Simulation summary

Compound	Space group	System	Functional	Remark	Result
Fr2VOF5	I4mm	-	r2SCAN meta-GGA	-	V/N 21.5 A^3/atom
Ni₂YZn (0 0 1) surface	Pmma	t_film = 6.5 Å	SG4	-	work function 3.40 eV
HfNiSi₂Ta (0 1 0) surface	C2/m	t_film = 3.8 Å	HSE06 hybrid DFT	doubtful: it includes the strain energy of another functional's geometry	E_surf 2.50 J m⁻²
F₆MgSrZn	P312	-	CAM-B3LYP	-	theoretical E_gap 10.93 eV
Ga₃RuTb	Pm3̄m	neutral vacant Ru site, 30 atoms per supercell	r2SCAN meta-GGA	-	near-Fermi-level density of states (DOS, window half-width ≈ 0.4 eV) 0.494 states/eV per atom; spin polarisation in the vicinity of the Fermi level -22.27 %; total spin magnetic moment of the cell 36.17 Bohr magnetons; largest local magnetic moment (spin contribution) 5.882 Bohr magnetons
AgAs₂LiRa (1 0 0) surface	I4̄m2	t_film = 6.9 Å	HISS	doubtful: it includes the strain energy of another functional's geometry	E_surf 0.74 J m⁻²
AlMg₂Pd (0001) surface	P6₃/mmc	t_film = 4.3 Å	DFT (PBEsol)	doubtful	work function 2.68 eV
LaPdAs	P63/mmc	(11-20) surface, 4.4 Å film	HSE06 hybrid DFT	-	theoretical E_gap 1.23 eV